First-principles data

When the (112̄0) surface plane of Al₂W₃N₆ (P6₃/mcm) is calculated with r2SCAN, the surface energy σ is 2.88 J/m².
When the (11-23) surface of TlAgCd2Te3 (P63/mmc) is calculated with r²SCAN+rVV10, the surface energy σ is 0.34 J/m².
When the (0 1 0) surface plane of K₂Se₂O₇ (C2/c) is calculated with r2SCAN, the surface energy σ is 0.21 J/m².
When the (10-14) surface of Re3B (R-3c) is calculated with r2SCAN, the surface energy σ is 2.47 J/m².
When the (0001) surface plane of BaBiMgOsO₆ (R3) is calculated with r2SCAN (remark: may be polar), the surface energy σ is 0.97 J/m².
We ran r2SCAN on the (0 1 0) surface plane of CePtAl (Imm2) and found that its surface energy σ is 1.24 J/m².
We ran r2SCAN on the (101̄1) surface plane of Ni₃Pt₄ (R3) and found that its surface energy σ is 2.11 J/m².
When the (0 0 1) surface plane of WFe₇C (I4̄m2) is calculated with r2SCAN, the surface energy σ is 2.66 J/m².
We ran r2SCAN on the (3 3 1) surface plane of MnZn₂ (Fd3̄m) and found that its surface energy σ is 1.42 J/m².
We ran r²SCAN+rVV10 on the (0001) surface of HgP2 (P-3m1) and found that its surface energy σ is 0.21 J/m².
We ran r2SCAN on the (1 0 0) surface plane of TaNb₃Mn₈Sn₄ (Pm3̄m) and found that its surface energy σ is 1.49 J/m².
We ran r²SCAN+rVV10 on the (1 1 1) surface plane of BNO₄ (Cc) (remark: perhaps lowered by a distortion) and found that its surface energy σ is 0.44 J/m².
We ran r2SCAN on the (100) surface of Li3YMn2Zr2N6 (Pc) (remark: may be polar) and found that its surface energy σ is 0.60 J/m².
We ran r²SCAN+rVV10 on the (110) surface of Cu2MgGeSe4 (I-4) and found that its surface energy σ is 0.89 J/m².
When the (0001) surface plane of K₂AlSiB₆ (R3m) is calculated with r2SCAN, the surface energy σ is 0.37 J/m².
We ran r²SCAN+rVV10 on the (112̄0) surface plane of As₂O₃ (P321) (remark: perhaps lowered by a distortion) and found that its surface energy σ is 0.13 J/m².
When the (1 0 1) surface plane of NaFeS₂ (I4̄2d) is calculated with r2SCAN, the surface energy σ is 0.47 J/m².
When the (102) surface of Ag2CuAsS4 (I-42m) is calculated with r2SCAN, the surface energy σ is 0.32 J/m².
We ran r2SCAN on the (0 1 1) surface plane of AgCuAl₂S₄ (Pc) and found that its surface energy σ is 0.53 J/m².
When the (10-10) surface of Ni3AlSi2 (P6/mmm) (no spin) is calculated with r2SCAN, the surface energy σ is 1.83 J/m².
We ran r2SCAN on the (112̄0) surface plane of Nd₃Tb₃CrBiTe (P6̄) and found that its surface energy σ is 0.85 J/m².
We ran r2SCAN on the (0 0 1) surface plane of CoSi (P2₁/c) (non-spin-polarized) and found that its surface energy σ is 1.98 J/m².
When the (0 0 1) surface plane of Si₂B₁₁P (Cm) is calculated with r2SCAN (remark: may be polar), the surface energy σ is 2.73 J/m².
We ran r²SCAN+rVV10 on the (1 1 1) surface plane of crocoite (PbCrO₄) (non-spin-polarized) and found that its surface energy σ is 0.50 J/m².